Simulation summary

cubic intermetallic PbSn [Pm-3m, cubic]
functional: r2SCAN meta-GGA
enthalpy of formation: 0.16 eV atom⁻¹

tetragonal SrBaTi2O6 (strontium barium titanium oxide) [P4/mmm, tetragonal]
functional: MACE-MPA-0 (machine-learned potential)
enthalpy of formation: -3.26 eV atom⁻¹

Pd8Ge3Si [Pmm2]
functional: r2SCAN meta-GGA
enthalpy of formation: -0.40 eV atom⁻¹

YScAlN3 [Imm2]
functional: PET-OMat-S (machine-learned potential)
enthalpy of formation: -1.47 eV atom⁻¹